{"formula": "(110)-oriented W with a (2×1) superstructure of O in threefold hollows (one O per two surface W atoms)", "case": "MoO2Cl2 adsorbed on a full inhibitor layer of (dimethylamino)trimethylsilane (bound by SiMe3(NMe2) → SiC3H9* + C2H6N*; 1.2 per nm²), less one molecule per cell,, slab cell with a surface area of 1.70 nm²", "xc": "r2SCAN+rVV10", "minimum interatomic distance between Mo of the adsorbed molecule and W of the substrate surface [Å]": 2.89, "minimum interatomic distance between O of the adsorbed molecule and W of the substrate surface [Å]": 2.05, "height of the precursor's Mo relative to the undisturbed layer's topmost non-H atom [Å]": -1.1, "net charge of the adsorbed molecule by Bader charge analysis [e]": -1.00}